Calculated properties

Formula & System & Method & Remark & Result \\
\hline
(2×1)-reconstructed Si(100) surface with each dimer atom capped by a single H & etch step (*Si)2(*SiH)SiF + HF(g) → (*Si)(*SiH)SiF2 + *SiH (HF breaking the Si-Si back bond; biaxially strained by +2%), 1.23 nm² cell & transition-state theory on r²SCAN+rVV10 & this method missed its lab check on barriers & log10 of the reaction rate per free site in s⁻¹ from the gas phase at 1 Torr and 25 °C -15.1; log10 of the reaction rate per free site in s⁻¹ from the gas phase at 1 Torr and 250 °C -7.3; log10 of the reaction rate per free site in s⁻¹ from the gas phase at 1 Torr and 600 °C -3.1; log base 10 of the per-second reaction rate constant of the adsorbed species at 25 °C -11.8; log base 10 of the per-second reaction rate constant of the adsorbed species at 250 °C -1.6; log base 10 of the per-second reaction rate constant of the adsorbed species at 600 °C 3.9 \\
amorphous InGaZnO4 with 6.9 OH per nm² & reaction O-Si(OEt)3* + H2O → O-Si(OH)(OEt)2* + EtOH (co-reactant's ligand exchange; following O-H* + Si(OEt)4 → O-Si(OEt)3* + EtOH; the grafted Si is bonded to one O of the surface), 1.16 nm² cell & transition-state theory on HSE06-D3(BJ)//r²SCAN+rVV10 & r2SCAN+rVV10 missed its lab check on barriers; one patch of a glass that a learned potential made; the barrier may be largely the molecule's release from another site & log10 of the reaction rate per free site in s⁻¹ from the gas at 1 Torr and 100 °C -5.3; log10 of the reaction rate per free site in s⁻¹ from the gas at 1 Torr and 200 °C -4.1; log10 of the reaction rate per free site in s⁻¹ from the gas at 1 Torr and 300 °C -3.2; log10 of the reaction rate per free site in s⁻¹ from the gas at 1 Torr and 400 °C -2.6; log10[k(100 °C)/s⁻¹], starting from the adsorbed state -4.9; log10[k(200 °C)/s⁻¹], starting from the adsorbed state -1.3 \\
hydroxylated bixbyite In2O3(111) with 3.4×10¹⁴ cm⁻² bridging OH groups & reaction O-H* + Si2Cl6 → O-Si(SiCl3)Cl2* + HCl (first ligand exchange; SiCl3 = trichlorosilyl), 1.78 nm² cell & transition-state theory on RPBE//r²SCAN+rVV10 & r2SCAN+rVV10 missed its lab check on barriers; other bonds change too & log10 of the reaction rate per free site in s⁻¹ from the gas at 1 Torr and 400 °C -7.7 \\
β-Si3N4(0001) passivated by 6.0 NH2 and 6.0 NH per nm² & etch step (*N)2(*NH)Si(NH2) + HF(g) → (*N)2SiF(NH2)···*NH2 (HF adding across the Si-N back bond (to *NH), with a neighbouring group of the surface as the proton's relay), 1.50 nm² cell & transition-state theory on r²SCAN+rVV10 & this method missed its lab check on barriers & log10 of the reaction rate per free site (s⁻¹) from the gas at 1 Torr and 250 °C -3.5; log10 of the reaction rate per free site (s⁻¹) from the gas at 1 Torr and 600 °C -1.2; log10 of the kinetic constant in s⁻¹ for the adsorbed molecule passing over the barrier at 25 °C -10.4; log10 of the kinetic constant in s⁻¹ for the adsorbed molecule passing over the barrier at 250 °C -0.7; log10 of the kinetic constant in s⁻¹ for the adsorbed molecule passing over the barrier at 600 °C 4.5 \\
Si0.5Ge0.5(100) (2×1) reconstruction with one H on each atom of the dimers & etch step (*Si)2(*SiH)GeH + HF(g) → (*Si)2GeHF + *SiH2 (HF breaking the Ge-Si dimer bond), at a site where one Ge atom starts bonded to H at 1.54, Si at 2.40, Si at 2.41, Si at 2.44 Å, 1.22 nm² cell & transition-state theory on r²SCAN+rVV10 & this method missed its lab check on barriers; one random arrangement of the alloy & log10 of the reaction rate per free site (s⁻¹) from the gas at 1 Torr and 25 °C -19.5; log10 of the reaction rate per free site (s⁻¹) from the gas at 1 Torr and 250 °C -9.7; log10 of the reaction rate per free site (s⁻¹) from the gas at 1 Torr and 600 °C -4.3; log10 of the kinetic constant in s⁻¹ for the adsorbed molecule passing over the barrier at 25 °C -13.2 \\
amorphous SiO2 with an OH coverage of 4.1 nm⁻² & etch step (*O)2SiF(OH) + HF(g) → (*O)2SiF2 + H2O(g) (HF replacing OH), at a site where one Si atom starts bonded to F at 1.59, O at 1.59, O at 1.61, O at 1.63 Å, 1.45 nm² cell & transition-state theory on ωB97M-V//r²SCAN+rVV10 & r2SCAN+rVV10 missed its lab check on barriers; one patch of a glass that a learned potential made; one site of one small amorphous model; the reference surface relaxed to a lower form; the surface is metastable, as it has a lower form & log10 of the reaction rate per free site (s⁻¹) from the gas at 1 Torr and 25 °C -6.0; log10 of the reaction rate per free site (s⁻¹) from the gas at 1 Torr and 250 °C -2.5; log10 of the reaction rate per free site (s⁻¹) from the gas at 1 Torr and 600 °C -0.6; log10 of the kinetic constant in s⁻¹ for the adsorbed molecule passing over the barrier at 25 °C -3.4; log10 of the kinetic constant in s⁻¹ for the adsorbed molecule passing over the barrier at 250 °C 3.2; log10 of the kinetic constant in s⁻¹ for the adsorbed molecule passing over the barrier at 600 °C 6.6 \\
H-passivated GaP(001) with a 2×2 reconstruction & reaction AsH3(g) + H* → AsH2* + H2(g) (exchange with a surface group; the molecule's H atom bonds to the surface group's H atom, and the rest of the molecule stays on the surface) at a surface P atom, one H on each dimer, 1.18 nm² cell & transition-state theory on ωB97M-V//r²SCAN+rVV10 & not checked against measurements & log10 of the reaction rate per free site in s⁻¹ from the gas at 1 Torr and 400 °C -9.6; log10 of the reaction rate per free site in s⁻¹ from the gas at 1 Torr and 550 °C -7.3; log10 of the reaction rate per free site in s⁻¹ from the gas at 1 Torr and 700 °C -5.8; log10[k(400 °C)/s⁻¹], starting from the adsorbed state -2.2; log10[k(550 °C)/s⁻¹], starting from the adsorbed state 0.3; log10[k(700 °C)/s⁻¹], starting from the adsorbed state 2.1 \\
fluorinated (-111) facet of m-HfO2 carrying 18.3 F per square nanometre & ligand transfer F* + SiHCl(CH3)2 → Cl* + SiHF(CH3)2, which hands Cl to a top Hf atom (originally bonded to 5 F and 3 O), 1.31 nm² cell & transition-state theory on r²SCAN+rVV10 & this method missed its lab check on barriers; a lower path may exist; the starting site has a lower form; the surface is metastable, as it has a lower form & log10 of the reaction rate per free site (s⁻¹) from the gas at 1 Torr and 150 °C -12.6; log10 of the reaction rate per free site (s⁻¹) from the gas at 1 Torr and 250 °C -10.1; log10 of the reaction rate per free site (s⁻¹) from the gas at 1 Torr and 350 °C -8.4; log10 of the kinetic constant in s⁻¹ for the adsorbed molecule passing over the barrier at 150 °C -7.3; log10 of the kinetic constant in s⁻¹ for the adsorbed molecule passing over the barrier at 250 °C -3.5; log10 of the kinetic constant in s⁻¹ for the adsorbed molecule passing over the barrier at 350 °C -0.9 \\